[HSE06] HfO2 in Pca21, Y on Hf's site next to a vacancy of O, charge 0, spin 1/2, on the O site with 3 Hf at a mean 2.10 Å, about C1 symmetry, nucleus: O with 3 Hf at 2.07 to 2.16 Å and 1 Y at 3.01 Å, 4.76 Å from the atom with the most spin (remark: the electron may be partly the host's own): smallest-magnitude principal value of the ¹⁷O hyperfine tensor = -6.99 MHz, intermediate-magnitude principal value of the ¹⁷O hyperfine tensor = -7.12 MHz, ¹⁷O A-tensor eigenvalue of largest magnitude = -17.0 MHz, core-polarization contribution to the ¹⁷O isotropic hyperfine coupling constant = 2.42 MHz
[HSE06] HZO in Pc, No. 7, lanthanum incorporated on the zirconium sublattice adjacent to carbon incorporated on the oxygen sublattice, polar orthorhombic phase, Hf and Zr in alternate (001) planes, charge 0, spin 1/2, on the O site with 1 Hf and 2 Zr at a mean 2.11 Å, about C1 symmetry, nucleus: O with 2 Zr at 2.00 to 2.20 Å and 1 Hf at 2.10 Å, 2.85 Å from the atom with the most spin: smallest-magnitude principal value of the ¹⁷O hyperfine tensor = -6.11 MHz, intermediate-magnitude principal value of the ¹⁷O hyperfine tensor = -6.33 MHz, ¹⁷O A-tensor eigenvalue of largest magnitude = -16.2 MHz, core-polarization contribution to the ¹⁷O isotropic hyperfine coupling constant = 2.45 MHz